* monoclinic ZrO2 (space group P21/c, #14), Os atom occupying a Zr lattice site (OsZr), charge +2, spin 1, about C1 symmetry, nucleus: Os with 7 O at 1.88 to 2.10 Å, part of the defect and with the most spin: PBEsol on HSE06 geometries (remark: transition-metal guests' couplings missed their lab check; much of the isotropic part may be the PAW potential's error; the PAW potential made test molecules' isotropic parts too large; the orbital term is left out, and may be large; the isotropic part lacks core polarization) ¹⁸⁹Os isotropic hyperfine coupling constant -188 MHz